* TiSnTaSe6 (space group No. 156): r2SCAN+rVV10 enthalpy of formation -0.85 eV atom⁻¹